Simulation summary

Crystal & Space group & Case & Functional & Remark & Result \\
\hline
Ba2OsBiO6 & #148 & +0.75% uniaxial strain parallel to [1-100] & B3LYP & not the ground state & calculated energy gap 2.29 eV \\
Y6TeS12 & R-3 & - & HSE06 & - & calculated energy gap 0.31 eV \\
Ba2CdCu & #160 & - & HISS & without LO-TO splitting & highest Γ-point phonon frequency 129 cm^-1 \\
MgWSe4 & #15 & - & vdW-DF-cx & - & volume per atom 25.1 Å^3/atom \\